- Si2As2O (Cmc2_1): DFT (PBEsol) theoretical band gap 1.0 eV
- SrCl2 (Pnnm), (010) surface, 10.0 Å film: HSE06@PBE theoretical band gap 6.4 eV; vs expt.: bulk SrCl2 (Fm-3m): band gap = 7.5 eV
- InAlPAs (R3m), (11-20) surface, 10.3 Å film: PBE+D3(BJ) theoretical band gap 0.9 eV
- ZrO2 (P4_2/nmc), (100) facet, 5.4-Å-thick slab: HSE06@PBE theoretical band gap 4.4 eV; vs expt.: bulk ZrO2 (tetragonal, P42/nmc): band gap = 5.8 eV
- Co3Ni3Sn4TeS3 (Cm): DFT (r2SCAN) theoretical band gap 0.0 eV
- KNaSe (Pnma), (100) facet, 8.1-Å-thick slab: WC theoretical band gap 1.8 eV
- ordered PbS0.4Se0.6 (C2/m): DFT (LDA) theoretical band gap 0.4 eV
- Hf2GeSiO8 (C2/m): B3LYP theoretical band gap 3.8 eV
- Ti2PtPdSi2 (Pmn21), (100) surface, 7.6 Å film: optB86b-vdW theoretical band gap 0.0 eV
- cristobalite SiO2 (P4_12_12): DFT (PBE) theoretical band gap 5.8 eV; vs expt.: SiO2 (phase not stated): band gap = 9.0 eV (indirect)
- ScGe (Cmcm), (001) surface, 16.8 Å film: DFT (LDA) theoretical band gap 0.0 eV
- PbSnSSe (R3m): HSE06@PBE theoretical band gap 0.2 eV
- tetragonal zircon BiVO4, (110) facet, 5.2-Å-thick slab: hybrid DFT (HSE06) theoretical band gap 4.8 eV
- Bi3SbTe6 (Cm): PBE+D3(BJ) theoretical band gap 0.2 eV
- ilmenite-type LiNbO3, (0001) facet, 13.9-Å-thick slab: DFT (LDA) theoretical band gap 4.0 eV; vs expt.: bulk LiNbO3 (ferroelectric, R3c): optical gap = 3.78 eV (direct, optical absorption)
- TaN (P6_3/mmc): r2SCAN+rVV10 theoretical band gap 0.0 eV; vs expt.: TaN (ε, hexagonal, P-62m): band gap = 0 eV (a metal, no gap)